Computed values

Nb2PtS6 in C2/m
functional: r2SCAN+rVV10
geometric thickness of one layer (without vdW radii): 3.65 Å
stacking period per layer in the parent crystal: 5.87 Å
shortest interlayer contact: 3.37 Å

rock-salt lead monotelluride in Fm-3m, vacancy on the Pb sublattice, at the defect's most favorable μ limit
functional: r2SCAN+rVV10 with HSE06 band edges
remark: further charges may be stable
formation energy in the +4 charge state with the Fermi level at the valence band maximum: 1.29 eV
formation energy in the +3 charge state with the Fermi level at the valence band maximum: 1.13 eV
formation energy in the +2 charge state with the Fermi level at the valence band maximum: 0.89 eV
formation energy in the +1 charge state with the Fermi level at the valence band maximum: 1.50 eV
formation energy in the -2 charge state with the Fermi level at the valence band maximum: 1.23 eV

Mn$_{2}$RuV$_{3}$(001) surface in P4/mmm, V-terminated, with Mn, V and Mn beneath and, on the other side, Ru-terminated, with V beneath
functional: r²SCAN
mean surface energy γ: 2.72 J m⁻²
tensile surface stress averaged over both faces and all in-plane directions: 2.1 N/m

ordered BaSe$_{0.5}$S$_{0.5}$ in R-3m, vacancy on the S sublattice
functional: r2SCAN+rVV10 with HSE06 band edges
remark: further charges may be stable
number of singly occupied orbitals in the +2 charge state: 0.00
number of singly occupied orbitals in the +1 charge state: 1
number of singly occupied orbitals in the 0 charge state: 0.00

ordered Ga$_{0.25}$Al$_{0.75}$N in Cm, substitutional Si impurity at the Al site, 2a (0.5, 0, 0.5)
functional: r2SCAN with HSE06 band edges
transition level ε(0/1+) measured from the VBM: 4.84 eV
transition level ε(0/1+) measured down from the CBM: 0.05 eV

AgK$_{2}$S$_{4}$Sb in Pnn2, Ag-on-K antisite, 2a (0, 0, 0)
functional: r2SCAN+rVV10 with HSE06 band edges
remark: further charges may be stable
transition level ε(2-/0) measured from the VBM: 1.73 eV
transition level ε(2-/0) measured down from the CBM: 0.47 eV

alpha-quartz GeO2 in P3121, F on O's site next to Hf on Ge's site
functional: r²SCAN
remark: F_O–Hf_Ge(-1) has rearranged away from the named sites
metastable transition level ε(1-/0) measured from the VBM: 2.84 eV

copper(II) hydroxyfluoride in P2$_{1}$/c
functional: r2SCAN+rVV10
geometric thickness of one layer (without vdW radii): 3.60 Å
stacking period per layer in the parent crystal: 4.62 Å
shortest interlayer contact: 1.57 Å